binary-encounter-Bethe (BEB) theory on Hartree-Fock orbitals with an ωB97M-V threshold gives gaseous AlH2(hmds) (name: (bis(trimethylsilyl)amido)dihydridoaluminium) (remark: not checked against measurements) an electron-impact total ionization cross section (TICS) at 70 eV of 28.6 Å², an electron-impact total ionization cross section (TICS) at 100 eV of 27.5 Å², an electron-impact total ionization cross section (TICS) at 200 eV of 21.4 Å², an electron-impact total ionization cross section (TICS) at 500 eV of 12.3 Å² and an electron-impact total ionization cross section (TICS) at 1000 eV of 7.38 Å².

binary-encounter-Bethe (BEB) theory on Hartree-Fock orbitals with an ωB97M-V threshold gives gaseous TeH(iPr) (name: hydrido(isopropyl)tellurium) (remark: not checked against measurements) an electron-impact total ionization cross section (TICS) at 70 eV of 13.7 Å², an electron-impact total ionization cross section (TICS) at 100 eV of 12.9 Å², an electron-impact total ionization cross section (TICS) at 200 eV of 9.78 Å², an electron-impact total ionization cross section (TICS) at 500 eV of 5.54 Å² and an electron-impact total ionization cross section (TICS) at 1000 eV of 3.31 Å².

binary-encounter-Bethe (BEB) theory on Hartree-Fock orbitals with an ωB97M-V threshold predicts that gaseous CH3CF2 (name: 1,1-difluoroethyl radical) (remark: not checked against measurements) has an electron-impact total ionization cross section (TICS) at 70 eV of 5.86 Å², an electron-impact total ionization cross section (TICS) at 100 eV of 6.15 Å², an electron-impact total ionization cross section (TICS) at 200 eV of 5.42 Å², an electron-impact total ionization cross section (TICS) at 500 eV of 3.46 Å² and an electron-impact total ionization cross section (TICS) at 1000 eV of 2.18 Å².

binary-encounter-Bethe (BEB) theory on Hartree-Fock orbitals with an ωB97M-V threshold gives gaseous MoFCl4 (name: tetrachlorofluoromolybdenum) (remark: not checked against measurements; its ionization threshold is unsure; Hartree-Fock's electronic state may differ from DFT's) an electron-impact total ionization cross section (TICS) at 70 eV of 16.2 Å², an electron-impact total ionization cross section (TICS) at 100 eV of 15.9 Å², an electron-impact total ionization cross section (TICS) at 200 eV of 12.8 Å², an electron-impact total ionization cross section (TICS) at 500 eV of 7.61 Å² and an electron-impact total ionization cross section (TICS) at 1000 eV of 4.63 Å².

binary-encounter-Bethe (BEB) theory on Hartree-Fock orbitals with an ωB97M-V threshold gives gaseous SnHEt3 (name: triethylhydridotin) (remark: not checked against measurements) an electron-impact total ionization cross section (TICS) at 70 eV of 21.4 Å², an electron-impact total ionization cross section (TICS) at 100 eV of 20.5 Å², an electron-impact total ionization cross section (TICS) at 200 eV of 15.9 Å², an electron-impact total ionization cross section (TICS) at 500 eV of 9.12 Å² and an electron-impact total ionization cross section (TICS) at 1000 eV of 5.47 Å².

binary-encounter-Bethe (BEB) theory on Hartree-Fock orbitals with an ωB97M-V threshold gives gaseous Pd(acac)2 (name: bis(acetylacetonato)palladium) (remark: not checked against measurements; Hartree-Fock's electronic state may differ from DFT's) an electron-impact total ionization cross section (TICS) at 70 eV of 31.5 Å², an electron-impact total ionization cross section (TICS) at 100 eV of 31.7 Å², an electron-impact total ionization cross section (TICS) at 200 eV of 26.3 Å², an electron-impact total ionization cross section (TICS) at 500 eV of 16.1 Å² and an electron-impact total ionization cross section (TICS) at 1000 eV of 9.89 Å².

binary-encounter-Bethe (BEB) theory on Hartree-Fock orbitals with an ωB97M-V threshold gives gaseous Si(O)Me2 (name: dimethyloxosilicon) (remark: not checked against measurements) an electron-impact total ionization cross section (TICS) at 70 eV of 9.95 Å², an electron-impact total ionization cross section (TICS) at 100 eV of 9.78 Å², an electron-impact total ionization cross section (TICS) at 200 eV of 7.85 Å², an electron-impact total ionization cross section (TICS) at 500 eV of 4.63 Å² and an electron-impact total ionization cross section (TICS) at 1000 eV of 2.81 Å².

binary-encounter-Bethe (BEB) theory on Hartree-Fock orbitals with an ωB97M-V threshold predicts that gaseous InH3(NHMe2) (name: (dimethylamine)trihydridoindium) (remark: not checked against measurements) has an electron-impact total ionization cross section (TICS) at 70 eV of 13.2 Å², an electron-impact total ionization cross section (TICS) at 100 eV of 12.9 Å², an electron-impact total ionization cross section (TICS) at 200 eV of 10.3 Å², an electron-impact total ionization cross section (TICS) at 500 eV of 6.20 Å² and an electron-impact total ionization cross section (TICS) at 1000 eV of 3.81 Å².

binary-encounter-Bethe (BEB) theory on Hartree-Fock orbitals with an ωB97M-V threshold predicts that gaseous Ru(OMe)3 (name: trimethoxoruthenium) (remark: not checked against measurements; its ionization threshold is unsure; Hartree-Fock's electronic state may differ from DFT's) has an electron-impact total ionization cross section (TICS) at 70 eV of 17.0 Å², an electron-impact total ionization cross section (TICS) at 100 eV of 17.2 Å², an electron-impact total ionization cross section (TICS) at 200 eV of 14.4 Å², an electron-impact total ionization cross section (TICS) at 500 eV of 8.85 Å² and an electron-impact total ionization cross section (TICS) at 1000 eV of 5.46 Å².

binary-encounter-Bethe (BEB) theory on Hartree-Fock orbitals with an ωB97M-V threshold gives gaseous Me2NNH2 (name: 1,1-dimethylhydrazine) (remark: not checked against measurements) an electron-impact total ionization cross section (TICS) at 70 eV of 10.2 Å², an electron-impact total ionization cross section (TICS) at 100 eV of 10.1 Å², an electron-impact total ionization cross section (TICS) at 200 eV of 8.15 Å², an electron-impact total ionization cross section (TICS) at 500 eV of 4.84 Å² and an electron-impact total ionization cross section (TICS) at 1000 eV of 2.94 Å².

binary-encounter-Bethe (BEB) theory on Hartree-Fock orbitals with an ωB97M-V threshold predicts that gaseous SbH2(SH) (name: dihydrido(sulfanyl)antimony) (remark: not checked against measurements) has an electron-impact total ionization cross section (TICS) at 70 eV of 9.46 Å², an electron-impact total ionization cross section (TICS) at 100 eV of 8.67 Å², an electron-impact total ionization cross section (TICS) at 200 eV of 6.31 Å², an electron-impact total ionization cross section (TICS) at 500 eV of 3.46 Å² and an electron-impact total ionization cross section (TICS) at 1000 eV of 2.03 Å².

binary-encounter-Bethe (BEB) theory on Hartree-Fock orbitals with an ωB97M-V threshold gives gaseous SiHBr (name: bromosilylene) (remark: not checked against measurements) an electron-impact total ionization cross section (TICS) at 70 eV of 8.06 Å², an electron-impact total ionization cross section (TICS) at 100 eV of 7.39 Å², an electron-impact total ionization cross section (TICS) at 200 eV of 5.39 Å², an electron-impact total ionization cross section (TICS) at 500 eV of 2.96 Å² and an electron-impact total ionization cross section (TICS) at 1000 eV of 1.74 Å².

binary-encounter-Bethe (BEB) theory on Hartree-Fock orbitals with an ωB97M-V threshold gives gaseous BeS (name: beryllium monosulfide) (remark: not checked against measurements) an electron-impact total ionization cross section (TICS) at 70 eV of 7.04 Å², an electron-impact total ionization cross section (TICS) at 100 eV of 6.33 Å², an electron-impact total ionization cross section (TICS) at 200 eV of 4.51 Å², an electron-impact total ionization cross section (TICS) at 500 eV of 2.44 Å² and an electron-impact total ionization cross section (TICS) at 1000 eV of 1.43 Å².

binary-encounter-Bethe (BEB) theory on Hartree-Fock orbitals with an ωB97M-V threshold gives gaseous ZnMe(OEt) (name: ethoxo(methyl)zinc) (remark: not checked against measurements) an electron-impact total ionization cross section (TICS) at 70 eV of 12.9 Å², an electron-impact total ionization cross section (TICS) at 100 eV of 12.9 Å², an electron-impact total ionization cross section (TICS) at 200 eV of 10.7 Å², an electron-impact total ionization cross section (TICS) at 500 eV of 6.65 Å² and an electron-impact total ionization cross section (TICS) at 1000 eV of 4.17 Å².

binary-encounter-Bethe (BEB) theory on Hartree-Fock orbitals with an ωB97M-V threshold gives gaseous Si(OtBu)2 (name: bis(tert-butoxo)silicon) (remark: not checked against measurements) an electron-impact total ionization cross section (TICS) at 70 eV of 26.1 Å², an electron-impact total ionization cross section (TICS) at 100 eV of 25.7 Å², an electron-impact total ionization cross section (TICS) at 200 eV of 20.6 Å², an electron-impact total ionization cross section (TICS) at 500 eV of 12.2 Å² and an electron-impact total ionization cross section (TICS) at 1000 eV of 7.42 Å².

binary-encounter-Bethe (BEB) theory on Hartree-Fock orbitals with an ωB97M-V threshold predicts that gaseous TaOBr (name: bromooxotantalum) (remark: not checked against measurements; Hartree-Fock's electronic state may differ from DFT's; a ground state's spin is unsure) has an electron-impact total ionization cross section (TICS) at 70 eV of 9.79 Å², an electron-impact total ionization cross section (TICS) at 100 eV of 9.41 Å², an electron-impact total ionization cross section (TICS) at 200 eV of 7.40 Å², an electron-impact total ionization cross section (TICS) at 500 eV of 4.34 Å² and an electron-impact total ionization cross section (TICS) at 1000 eV of 2.63 Å².

binary-encounter-Bethe (BEB) theory on Hartree-Fock orbitals with an ωB97M-V threshold gives gaseous CoCl2(NCMe) (name: (acetonitrile)dichlorocobalt) (remark: not checked against measurements; Hartree-Fock's electronic state may differ from DFT's) an electron-impact total ionization cross section (TICS) at 70 eV of 14.7 Å², an electron-impact total ionization cross section (TICS) at 100 eV of 14.5 Å², an electron-impact total ionization cross section (TICS) at 200 eV of 11.9 Å², an electron-impact total ionization cross section (TICS) at 500 eV of 7.23 Å² and an electron-impact total ionization cross section (TICS) at 1000 eV of 4.47 Å².

binary-encounter-Bethe (BEB) theory on Hartree-Fock orbitals with an ωB97M-V threshold predicts that gaseous ZnMe(hmds) (name: (bis(trimethylsilyl)amido)(methyl)zinc) (remark: not checked against measurements) has an electron-impact total ionization cross section (TICS) at 70 eV of 30.8 Å², an electron-impact total ionization cross section (TICS) at 100 eV of 30.0 Å², an electron-impact total ionization cross section (TICS) at 200 eV of 23.8 Å², an electron-impact total ionization cross section (TICS) at 500 eV of 14.1 Å² and an electron-impact total ionization cross section (TICS) at 1000 eV of 8.64 Å².

binary-encounter-Bethe (BEB) theory on Hartree-Fock orbitals with an ωB97M-V threshold gives gaseous ZnMe(OiPr) (name: isopropoxo(methyl)zinc) (remark: not checked against measurements) an electron-impact total ionization cross section (TICS) at 70 eV of 15.0 Å², an electron-impact total ionization cross section (TICS) at 100 eV of 14.9 Å², an electron-impact total ionization cross section (TICS) at 200 eV of 12.4 Å², an electron-impact total ionization cross section (TICS) at 500 eV of 7.66 Å² and an electron-impact total ionization cross section (TICS) at 1000 eV of 4.78 Å².

binary-encounter-Bethe (BEB) theory on Hartree-Fock orbitals with an ωB97M-V threshold gives gaseous InH2Me (name: dihydrido(methyl)indium) (remark: not checked against measurements) an electron-impact total ionization cross section (TICS) at 70 eV of 8.03 Å², an electron-impact total ionization cross section (TICS) at 100 eV of 7.78 Å², an electron-impact total ionization cross section (TICS) at 200 eV of 6.24 Å², an electron-impact total ionization cross section (TICS) at 500 eV of 3.77 Å² and an electron-impact total ionization cross section (TICS) at 1000 eV of 2.33 Å².

binary-encounter-Bethe (BEB) theory on Hartree-Fock orbitals with an ωB97M-V threshold gives gaseous NiCpF (name: (cyclopentadienyl)fluoronickel) (remark: not checked against measurements; its ionization threshold is unsure; Hartree-Fock's electronic state may differ from DFT's) an electron-impact total ionization cross section (TICS) at 70 eV of 12.8 Å², an electron-impact total ionization cross section (TICS) at 100 eV of 13.0 Å², an electron-impact total ionization cross section (TICS) at 200 eV of 11.1 Å², an electron-impact total ionization cross section (TICS) at 500 eV of 7.06 Å² and an electron-impact total ionization cross section (TICS) at 1000 eV of 4.44 Å².

binary-encounter-Bethe (BEB) theory on Hartree-Fock orbitals with an ωB97M-V threshold gives gaseous Fe(CO)2(NO)2 (name: dicarbonyldinitrosyliron) (remark: not checked against measurements; its ionization threshold is unsure; Hartree-Fock's electronic state may differ from DFT's; spin-contaminated) an electron-impact total ionization cross section (TICS) at 70 eV of 11.8 Å², an electron-impact total ionization cross section (TICS) at 100 eV of 12.5 Å², an electron-impact total ionization cross section (TICS) at 200 eV of 11.3 Å², an electron-impact total ionization cross section (TICS) at 500 eV of 7.38 Å² and an electron-impact total ionization cross section (TICS) at 1000 eV of 4.69 Å².

binary-encounter-Bethe (BEB) theory on Hartree-Fock orbitals with an ωB97M-V threshold gives gaseous AsHI (name: hydridoiodoarsenic) (remark: not checked against measurements) an electron-impact total ionization cross section (TICS) at 70 eV of 9.62 Å², an electron-impact total ionization cross section (TICS) at 100 eV of 8.73 Å², an electron-impact total ionization cross section (TICS) at 200 eV of 6.26 Å², an electron-impact total ionization cross section (TICS) at 500 eV of 3.40 Å² and an electron-impact total ionization cross section (TICS) at 1000 eV of 1.99 Å².

binary-encounter-Bethe (BEB) theory on Hartree-Fock orbitals with an ωB97M-V threshold predicts that gaseous SiF2(OSiMe3) (name: difluoro(trimethylsiloxo)silicon) (remark: not checked against measurements) has an electron-impact total ionization cross section (TICS) at 70 eV of 16.1 Å², an electron-impact total ionization cross section (TICS) at 100 eV of 16.1 Å², an electron-impact total ionization cross section (TICS) at 200 eV of 13.3 Å², an electron-impact total ionization cross section (TICS) at 500 eV of 8.08 Å² and an electron-impact total ionization cross section (TICS) at 1000 eV of 4.97 Å².